Simulation summary

| compound | symmetry | method | net magnetic moment μ [μB/atom] |
|---|---|---|---|
| NiGa | P6/mmm | PBEsol | 0.00 |